First-principles data

formula, symmetry, case, method, remark, result
Ge₂SiC, "P4̄m2, #115", under 12 GPa, GFN1-xTB (tight binding), -, density of states within about 0.2 eV of the Fermi energy 0.092 states/eV per atom
FePtMnNi₅, "P4/mmm, #123", -, DFT-PBEsol, -, density of states within about 0.2 eV of the Fermi energy 1.102 states/eV per atom; spin polarization near EF -44.66 %; Hill shear modulus 103.7 GPa; E_Hill 268.6 GPa; stiffness matrix element C11 305.9 GPa; stiffness matrix element C12 176.6 GPa
In₃Te₄, "R3̄m, #166", -, DFT (LDA), -, density of states within about 0.2 eV of the Fermi energy 0.245 states/eV per atom
SrLuZn2Si2, P-3m1, on the lattice of SrLaZn2Si2, DFT (LDA), -, density of states within about 0.2 eV of the Fermi energy 0.485 states/eV per atom
Pd₃In₂, "P3̄m1, #164", -, r2SCAN+SOC, -, density of states within about 0.2 eV of the Fermi energy 0.448 states/eV per atom
CuInSn, P63mc, on the lattice of AuInSn, r2SCAN+rVV10, -, density of states within about 0.2 eV of the Fermi energy 0.452 states/eV per atom
Pd₅Mg, "P6̄2m, #189", at the lattice parameters of Pd₅Zn, rSCAN, doubtful, density of states within about 0.2 eV of the Fermi energy 1.101 states/eV per atom
RuNiPt₂, "Fm3̄m, #225", at the lattice parameters of RuNiAl₂, LDA (VWN), -, density of states within about 0.2 eV of the Fermi energy 1.382 states/eV per atom; average Fermi velocity 2.728 10⁵ m/s; spin polarization near EF -11.79 %; largest local magnetic moment (spin contribution) 0.785 Bohr magnetons
BaCu₂Al, "R3̄m, #166", "+2.25% strain along [0001], no Poisson relaxation", DFT-PBEsol, -, density of states within about 0.2 eV of the Fermi energy 0.513 states/eV per atom; average Fermi velocity 5.714 10⁵ m/s; E_strain 2.543 meV atom⁻¹; σ_uniaxial (tensile > 0) 1.715 GPa
RuPt₂AuAl₂, "P4̄m2, #115", at the lattice parameters of RuPt₂CuAl₂, mBEEF, -, density of states within about 0.2 eV of the Fermi energy 0.596 states/eV per atom
Au₃CuAg₂, "C2/m, #12", -, MGGAC, -, density of states within about 0.2 eV of the Fermi energy 0.256 states/eV per atom
SrZrCo₂, "P4/mmm, #123", -, PBEsol+SOC, -, density of states within about 0.2 eV of the Fermi energy 1.069 states/eV per atom; largest local magnetic moment (spin contribution) 0.696 Bohr magnetons; maximum on-site orbital magnetic moment (absolute value) 0.052 Bohr magnetons